At the r²SCAN level, HgZnMgTe3 in #44 shows a calculated Eg of 1.12 eV.
According to PBE+D3(BJ), As2SeTe2 in #12 has a volume per atom of 25.5 Å³/atom.
At the GGA-PBE level, In3NSb2 in P3m1 (on the lattice of In3NAs2) shows a density of electronic states g(E) within roughly 0.2 eV on either side of the Fermi level of 0.210 states/eV per atom.
At the CHGNet 0.3.0 (machine-learned potential) level, ordered Sc0.75Al0.25N in #6 (+3% [100] uniaxial strain, lateral dimensions fixed) (remark: doubtful) shows an energy relative to the unstrained structure of 7.781 meV per atom and a uniaxial stress (tension positive) of 5.545 GPa.
According to GGA-PBEsol, TaVCN in P3m1 (+1.5% biaxial strain in the (10-10) plane) has a volume per atom of 10.1 Å³/atom.
At the GGA-PBE level, Al3NSb2 in #156 shows a formation energy from the elements of 0.01 eV/atom.
According to GGA-PBEsol, ordered GaAs0.2Sb0.8 in #160 ((10-10) in-plane biaxial strain of +2%, no out-of-plane cell relaxation) has a density of electronic states g(E) within roughly 0.2 eV on either side of the Fermi level of 0.029 states/eV per atom, an energy relative to the unstrained structure of 8.088 meV per atom and a mean in-plane stress (negative in compression) of 2.397 GPa.
According to rev-vdW-DF2, GeGa2Te4 in #166 ((0001) plane strained biaxially by +1.6%) (remark: doubtful) has an energy relative to the unstrained structure of 3.253 meV per atom.
At the GGA-PBEsol level, Ga2InAs3 in #156 (remark: without LO-TO splitting) shows a highest optical phonon frequency at Γ of 254 1/cm.
According to GGA-PBE, SnHfZn2O6 in #146 ((10-10) plane strained biaxially by +1.6%) has a conduction-band effective mass of 0.29 m0.
At the DFT-LDA level, NiHgF3 in Pm-3m (spins alternating (110) planes) shows a total magnetic moment per atom of 0.00 μB per atom.
According to HSE, PdPtTe4 in #14 (uniaxial strain ∥ [001]: -1.2%) has a calculated Eg of 0.00 eV.